1. HfSeTe, neutral Hf vacancy (next to 3 Se and 3 Te) in a sheet, 27-atom cell, from the pure elements: r2SCAN+D3(BJ) formation enthalpy 5.7 eV
2. Li2UN2 (P-3m1): r²SCAN DOS near E_F (about ±0.2 eV) 0.236 states/eV per atom, spin polarisation near the Fermi level 99.96 %, highest spin magnetic moment among all atomic sites 1.595 Bohr magnetons
3. InFeTa2O8 (Cm, #8): r²SCAN (remark: doubtful) conduction-band effective mass 4.83 m_e
4. GeSi6 (I4_1/amd, #141), Ga-on-Si substitution (site 1 of 3), 1.67% Ga: LDA calculated largest energy gap near the Fermi level 0.359 eV, calculated energy separation between the highest filled and lowest empty states 0.000 eV
5. Sn2ZnO3 (Pmn21): r²SCAN (remark: doubtful) conduction-band effective mass 0.42 m_e
6. Ag6Sn5 (C2/m, #12), neutral Sn vacancy (4-fold site), 33-atom cell: r2SCAN+SOC DOS near E_F (about ±0.4 eV) 0.343 states/eV per atom
7. YAgAl (P-62m, #189): GGA-PBEsol bulk modulus 87 GPa
8. NaCuC2 (110) (P4/mmm, #123), 10.5 Å film: r2SCAN+rVV10 conduction band minimum below the vacuum level 3.8 eV
9. ZrCrNi4 (F-43m, #216), Nb-on-Zr substitution, 1 in 4: PBEsol+DMFT (remark: not the ground state) maximum long-time d-shell magnetic moment in the paramagnetic phase 4.029 Bohr magnetons, maximum short-time (τ = 0) d-shell moment 4.165 Bohr magnetons
10. monazite-type LaAsO4, Ge-on-As substitution, 1 in 4: r2SCAN+D3(BJ) net spin magnetic moment per cell 1 Bohr magnetons, highest spin magnetic moment among all atomic sites 0.687 Bohr magnetons
11. HgPH3 (P2_1/m, #11), atomically thin sheet, 1 layer: r2SCAN+rVV10 conduction band minimum below the vacuum level 2.9 eV
12. RbCrC2O6 (R-3), Si substituting for C, 1 in 8: r²SCAN net spin magnetic moment per cell 12 Bohr magnetons, highest spin magnetic moment among all atomic sites 2.616 Bohr magnetons